DFT results

According to TASK, a Ga dangling bond with three N back-bonds plus an added H atom near the interface between Si3N4 and GaN(1-100) (0.6 Å deep in GaN, measured from interface 1) (remark: one site in one model; a metastable level in HSE06; a lower structure may be missing; the carrier is trapped on other atoms nearby; the same calculation in HSE06 missed its lab check) has an energy of the +1/0 transition level relative to the valence-band edge of GaN of 0.74 eV.
According to HSE06, a near-interface N vacancy complexed with 2 H atoms at Al2O3/GaN(0001) (depth 0.9 Å in the GaN, N-polar (000-1) face against Al2O3, interface 2) (remark: one site in one model; a metastable level; this method missed its lab check) has an energy of the +3/+2 transition level relative to the valence-band edge of GaN of 2.54 eV, an energy of the +2/+1 transition level relative to the valence-band edge of GaN of 2.11 eV and an energy of the 0/-1 transition level relative to the valence-band edge of GaN of 3.06 eV.